Simulation summary

Within HSE06, Sn3Si4Ge7 in R3m (remark: doubtful: it includes the strain energy of another functional's geometry) is found to have a formation energy of 0.09 eV/atom.
RhNiCuAl3 in Amm2 was studied in r²SCAN+rVV10, where its formation energy equals -0.51 eV/atom.
LiScIrAs in F-43m was studied in vdW-DF3-opt1, where its formation energy equals -0.77 eV/atom.
Within r2SCAN, PbHg2MgTeS3 in P1 is found to have a formation energy of -0.58 eV/atom.
Li3MgZn6Al2 in R3m was studied in HSE06, where its formation energy equals -0.14 eV/atom.
Within r²SCAN-L, CsRb2Ir3Se6 in Cm (remark: doubtful: it includes the strain energy of another functional's geometry) is found to have a formation energy of -0.69 eV/atom.
Within SevenNet-l3i5 (machine-learned potential), Ti6NbV2Zn3 in Cmmm is found to have a formation energy of -0.16 eV/atom.
ordered In0.5Al0.5Se in C2/c was studied in PBEsol, where its formation energy equals -0.64 eV/atom.
In2CO in P-4m2 was studied in HSE06 (remark: doubtful: it includes the strain energy of another functional's geometry), where its formation energy equals -0.18 eV/atom.
Pb4Se3Te in C2/m was studied in PET-MAD-S 1.6 (machine-learned potential), where its formation energy equals -0.64 eV/atom.
NaAsS2 in R-3m was studied in r2SCAN, where its formation energy equals -0.61 eV/atom.
Within PET-MAD-S 1.6 (machine-learned potential), BaMgTe2 in R3m is found to have a formation energy of -1.51 eV/atom.
In2CF2 in P-3m1 was studied in LDA, where its formation energy equals -0.90 eV/atom.
DyCoSi in P4/nmm was studied in PET-OMat-S (machine-learned potential), where its formation energy equals -0.74 eV/atom.
Within LDA, YAu2Mg2 in I4/mmm is found to have a formation energy of -0.68 eV/atom.
Within optPBE-vdW, boron monoselenide in R-3m is found to have a formation energy of -0.16 eV/atom.
Within r2SCAN, SrAuBi in P6_3/mmc is found to have a formation energy of -0.85 eV/atom.
Within r²SCAN+rVV10, Mn2FeCoNi8 in Fmmm (remark: not the ground state; doubtful: it includes the strain energy of another functional's geometry) is found to have a formation energy of -0.09 eV/atom.
Within PET-OMat-S (machine-learned potential), Ni5Sb in Cmmm is found to have a formation energy of -0.07 eV/atom.
MgCdHg3O5 in P1 was studied in r²SCAN+rVV10, where its formation energy equals -0.97 eV/atom.
Al8N5P3 in P3m1 was studied in HSE06, where its formation energy equals -0.89 eV/atom.
Mg2Ge2PBi2As in C2 was studied in MACE-MPA-0+D3(BJ) (machine-learned potential) (remark: doubtful: it relaxed to a cell whose proportions differ from the given one's by over 8%), where its formation energy equals -0.03 eV/atom.
Within PBEsol, Ge3P4 in P-43m is found to have a formation energy of 0.02 eV/atom.
LaRhSi3 in I4mm was studied in r2SCAN, where its formation energy equals -0.87 eV/atom.
Within LDA, W2Re2TeSSe6 in Pm (remark: doubtful: it includes the strain energy of another functional's geometry) is found to have a formation energy of -0.36 eV/atom.
Within r2SCAN, Cd4STe3 in Pmn21 is found to have a formation energy of -0.62 eV/atom.
Within optB88-vdW, BaSbAs in P3m1 is found to have a formation energy of -0.83 eV/atom.
ordered Hf0.5Ti0.5C in P4/mmm was studied in PET-OMAD-S (machine-learned potential), where its formation energy equals -0.90 eV/atom.
AgPdCuSn in I-4m2 was studied in r²SCAN+SOC, where its formation energy equals -0.12 eV/atom.
Within LDA, In4SiGeS2Te4 in Amm2 (remark: doubtful: it includes the strain energy of another functional's geometry) is found to have a formation energy of -0.22 eV/atom.
Sr3Cu2O5 in Immm was studied in vdW-DF2, where its formation energy equals -2.42 eV/atom.
Within r2SCAN, Sb3AlN3P in P3m1 is found to have a formation energy of 0.17 eV/atom.